Computed values

BaHOBr [P6$_{3}$mc], using the SrHOBr cell parameters by optB88-vdW => theoretical smallest direct gap 5.060 eV